aqueous [Ti(H2PO4)(OH)(H2O)4]⁺ (octahedral, doublet, ligand bound by 1 phosphoryl O, protonated at phosphoryl O ×2; ligand, in any protonation state: phosphate) was studied in B3LYP-D4/C-PCM with no outer waters, where its largest harmonic vibrational wave number ν̃ equals 3823 cm⁻¹.
aqueous [Hg(C3H2O4)(OH)(H2O)]⁻ (T-shaped, singlet, ligand bound by 1 carboxyl O; ligand, in any protonation state: malonate) was studied in B3LYP-D4/C-PCM with no outer waters, where its largest harmonic vibrational wave number ν̃ equals 3819 cm⁻¹.
the neutral complex [Mo(C₆H₄O₂)(OH)₂(H₂O)₂] in water (distorted octahedral, triplet, ligand bound by 2 phenolic O; ligand, in any protonation state: catecholate) was studied in B3LYP-D4/C-PCM with no outer waters, where its largest harmonic vibrational wave number ν̃ equals 3825 cm⁻¹.
Within B3LYP-D4/C-PCM with no outer waters, the neutral complex [Cd(C₂H₃O₂)(OH)(H₂O)₃] in water (distorted trigonal bipyramidal, singlet, ligand bound by 1 carboxyl O; ligand, in any protonation state: acetate) is found to have a largest harmonic vibrational wave number ν̃ of 3832 cm⁻¹.
[Zr(C₃H₂O₄)₂(OH)(H₂O)₂]⁻(aq) (pentagonal bipyramidal, singlet, ligand bound by 4 carboxyl O; ligand, in any protonation state: malonate) was studied in B3LYP-D4/C-PCM with no outer waters, where its largest harmonic vibrational wave number ν̃ equals 3857 cm⁻¹.
Within B3LYP-D4/C-PCM with no outer waters, [VF(OH)₃(H₂O)]⁻(aq) (trigonal bipyramidal, triplet) is found to have a largest harmonic vibrational wave number ν̃ of 3825 cm⁻¹.
Within B3LYP-D4/C-PCM with no outer waters, aqueous [Y(C2H5O7P2)(H2O)6] (square antiprismatic, singlet, ligand bound by 2 phosphoryl O, protonated at alcohol O and phosphoryl O; ligand, in any protonation state: 1-hydroxyethane-1,1-diphosphonate) is found to have a largest harmonic vibrational wave number ν̃ of 3846 cm⁻¹.
Within B3LYP-D4/C-PCM with no outer waters, [Co(C₆H₈N₃O₂)(H₂O)₃]+ in water (octahedral, quartet, ligand bound by 1 amine N, 1 carboxyl O and 1 ring N, protonated at ring N; ligand, in any protonation state: L-histidinate) is found to have a largest harmonic vibrational wave number ν̃ of 3833 cm⁻¹.
Within B3LYP-D4/C-PCM with no outer waters, [Ta(C₄H₃O₆)(OH)₄]²⁻(aq) (distorted octahedral, singlet, ligand bound by 1 alcohol O and 1 carboxyl O, protonated at alcohol O; ligand, in any protonation state: L-tartrate) is found to have a largest harmonic vibrational wave number ν̃ of 3840 cm⁻¹.
the aqueous species Ga(C₃H₄N₂)₂(OH)(H₂O)₃²⁺ (octahedral, singlet, ligand bound by 2 ring N, protonated at ring N ×2; ligand, in any protonation state: imidazole) was studied in B3LYP-D4/C-PCM with no outer waters, where its largest harmonic vibrational wave number ν̃ equals 3818 cm⁻¹.
aqueous [Y(C6H6O7)(H2O)5]⁺ (square antiprismatic, singlet, ligand bound by 1 alcohol OH and 2 carboxyl O, protonated at carboxyl O and coordinated alcohol O; ligand, in any protonation state: citrate) was studied in B3LYP-D4/C-PCM with no outer waters, where its largest harmonic vibrational wave number ν̃ equals 3836 cm⁻¹.
Within B3LYP-D4/C-PCM with no outer waters, [Ag(C₂H₃N₃)₂]+ in water (linear, singlet, ligand bound by 2 ring N, protonated at ring N ×2; ligand, in any protonation state: 1,2,4-triazole) is found to have a largest harmonic vibrational wave number ν̃ of 3582 cm⁻¹.